K₂O₁₂P₄Sr in I-4, tetragonal
functional: r2SCAN meta-GGA
strongest infrared line: 950 cm-1
strongest infrared line's intensity: 3481 km/mol
total infrared intensity: 10693 km/mol
highest polar longitudinal frequency: 1329 cm-1

AuAl5Te8 in P-42m
functional: r2SCAN+rVV10 and r2SCAN
strongest infrared line: 304 cm-1
strongest infrared line's intensity: 1568 km/mol
total infrared intensity: 4035 km/mol
highest polar longitudinal frequency: 365 cm-1

AlLaO₆Te in P-31c, trigonal
functional: r2SCAN meta-GGA
strongest infrared line: 525 cm-1
strongest infrared line's intensity: 2311 km/mol
total infrared intensity: 6962 km/mol
highest polar longitudinal frequency: 779 cm-1

ClO₄Tl in Pnma, orthorhombic
functional: r2SCAN meta-GGA
strongest infrared line: 1042 cm-1
strongest infrared line's intensity: 873 km/mol
total infrared intensity: 2651 km/mol
highest polar longitudinal frequency: 1174 cm-1

Na2Ba6Nb2O9(PO4)2 in P-3m1
functional: r2SCAN meta-GGA
strongest infrared line: 196 cm-1
strongest infrared line's intensity: 3918 km/mol
total infrared intensity: 22800 km/mol
highest polar longitudinal frequency: 1139 cm-1

BaCu₂O₄Sr in Amm2, orthorhombic
functional: r2SCAN and HSE06
strongest infrared line: 442 cm-1
strongest infrared line's intensity: 1224 km/mol
total infrared intensity: 4306 km/mol
highest polar longitudinal frequency: 669 cm-1

BaKO₄V in Pnma, orthorhombic
functional: r2SCAN meta-GGA
strongest infrared line: 810 cm-1
strongest infrared line's intensity: 1258 km/mol
total infrared intensity: 4122 km/mol
highest polar longitudinal frequency: 910 cm-1

Bi₂HfMgO₆ in R3, rhombohedral
functional: r2SCAN meta-GGA
strongest infrared line: 219 cm-1
strongest infrared line's intensity: 2008 km/mol
total infrared intensity: 9973 km/mol
highest polar longitudinal frequency: 697 cm-1

Sr3ScIrO6 in R-3c
functional: r2SCAN meta-GGA
strongest infrared line: 394 cm-1
strongest infrared line's intensity: 1897 km/mol
total infrared intensity: 6936 km/mol
highest polar longitudinal frequency: 638 cm-1

C₂CaO₆V in R-3, rhombohedral
functional: r2SCAN+U and HSE06
strongest infrared line: 1412 cm-1
strongest infrared line's intensity: 6214 km/mol
total infrared intensity: 7817 km/mol
highest polar longitudinal frequency: 1571 cm-1

CsGdS₄Si in P2₁2₁2₁, orthorhombic
functional: r2SCAN+rVV10 and HSE06
strongest infrared line: 500 cm-1
strongest infrared line's intensity: 405 km/mol
total infrared intensity: 2183 km/mol
highest polar longitudinal frequency: 587 cm-1

Ca₃O₅Si in P6₃mc, hexagonal
functional: r2SCAN meta-GGA
strongest infrared line: 921 cm-1
strongest infrared line's intensity: 1624 km/mol
total infrared intensity: 5997 km/mol
highest polar longitudinal frequency: 994 cm-1

Cl₂I₂Ta in Immm, orthorhombic
functional: r2SCAN+rVV10 and r2SCAN
strongest infrared line: 343 cm-1
strongest infrared line's intensity: 374 km/mol
total infrared intensity: 577 km/mol
highest polar longitudinal frequency: 382 cm-1

O₁₉Sr₈V₆ in C2, monoclinic
functional: r2SCAN+U and HSE06
strongest infrared line: 378 cm-1
strongest infrared line's intensity: 3329 km/mol
total infrared intensity: 40514 km/mol
highest polar longitudinal frequency: 879 cm-1

S₄Y₂Zn in Fd-3m, cubic
functional: r2SCAN meta-GGA
strongest infrared line: 200 cm-1
strongest infrared line's intensity: 1602 km/mol
total infrared intensity: 3551 km/mol
highest polar longitudinal frequency: 345 cm-1

SrCa(O2)2 in C2/m
functional: r2SCAN meta-GGA
strongest infrared line: 186 cm-1
strongest infrared line's intensity: 424 km/mol
total infrared intensity: 1821 km/mol
highest polar longitudinal frequency: 460 cm-1

CoMnSc2O6 in P21/c
functional: r2SCAN+U and HSE06
strongest infrared line: 441 cm-1
strongest infrared line's intensity: 1178 km/mol
total infrared intensity: 10310 km/mol
highest polar longitudinal frequency: 757 cm-1

C₄CaMn₃O₁₂ in R32, rhombohedral
functional: r2SCAN+U and HSE06
strongest infrared line: 1423 cm-1
strongest infrared line's intensity: 10628 km/mol
total infrared intensity: 16059 km/mol
highest polar longitudinal frequency: 1591 cm-1

As₂Ca₂Mg in Cmc2₁, orthorhombic
functional: r2SCAN+rVV10 and r2SCAN
strongest infrared line: 192 cm-1
strongest infrared line's intensity: 449 km/mol
total infrared intensity: 1780 km/mol
highest polar longitudinal frequency: 334 cm-1

AuLaOTe in Cmme, orthorhombic
functional: r2SCAN meta-GGA
strongest infrared line: 403 cm-1
strongest infrared line's intensity: 1139 km/mol
total infrared intensity: 2941 km/mol
highest polar longitudinal frequency: 496 cm-1

alpha-CrHO₂ in R3m, rhombohedral
functional: r2SCAN+U+rVV10 and HSE06
strongest infrared line: 1973 cm-1
strongest infrared line's intensity: 7093 km/mol
total infrared intensity: 9392 km/mol
highest polar longitudinal frequency: 2645 cm-1

GeO₆Ta₂ in Cc, monoclinic
functional: r2SCAN meta-GGA
strongest infrared line: 500 cm-1
strongest infrared line's intensity: 2155 km/mol
total infrared intensity: 14981 km/mol
highest polar longitudinal frequency: 944 cm-1

CaSr₄Te₅ in I4/mmm, tetragonal
functional: r2SCAN+rVV10 and r2SCAN
strongest infrared line: 129 cm-1
strongest infrared line's intensity: 681 km/mol
total infrared intensity: 1802 km/mol
highest polar longitudinal frequency: 194 cm-1

thortveitite-type Cd₂O₇V₂
functional: r2SCAN meta-GGA
strongest infrared line: 702 cm-1
strongest infrared line's intensity: 3575 km/mol
total infrared intensity: 12306 km/mol
highest polar longitudinal frequency: 996 cm-1

CsF₂Li in C2/c, monoclinic
functional: r2SCAN meta-GGA
strongest infrared line: 487 cm-1
strongest infrared line's intensity: 206 km/mol
total infrared intensity: 878 km/mol
highest polar longitudinal frequency: 588 cm-1

Cr₂F₇ in Imma, orthorhombic
functional: r2SCAN+U and HSE06
strongest infrared line: 497 cm-1
strongest infrared line's intensity: 1233 km/mol
total infrared intensity: 3817 km/mol
highest polar longitudinal frequency: 815 cm-1

Sr2Fe2OS2F2 in I4/mmm
functional: r2SCAN and HSE06
strongest infrared line: 474 cm-1
strongest infrared line's intensity: 1377 km/mol
total infrared intensity: 4222 km/mol
highest polar longitudinal frequency: 544 cm-1

blossite (Cu₂O₇V₂)
functional: PBEsol+U
strongest infrared line: 730 cm-1
strongest infrared line's intensity: 3126 km/mol
total infrared intensity: 12177 km/mol
highest polar longitudinal frequency: 999 cm-1

Cs₂LiO₄P in Cmc2₁, orthorhombic
functional: r2SCAN meta-GGA
strongest infrared line: 1008 cm-1
strongest infrared line's intensity: 813 km/mol
total infrared intensity: 3792 km/mol
highest polar longitudinal frequency: 1065 cm-1

B₂CrGaO₆ in R-3, rhombohedral
functional: r2SCAN+U and HSE06
strongest infrared line: 1239 cm-1
strongest infrared line's intensity: 5429 km/mol
total infrared intensity: 9090 km/mol
highest polar longitudinal frequency: 1412 cm-1

Li₉NS₃ in Pm-3m, cubic
functional: r2SCAN meta-GGA
strongest infrared line: 451 cm-1
strongest infrared line's intensity: 2655 km/mol
total infrared intensity: 5655 km/mol
highest polar longitudinal frequency: 559 cm-1

CaCrF₄ in I4/mcm, tetragonal
functional: r2SCAN+U and HSE06
strongest infrared line: 308 cm-1
strongest infrared line's intensity: 418 km/mol
total infrared intensity: 1554 km/mol
highest polar longitudinal frequency: 582 cm-1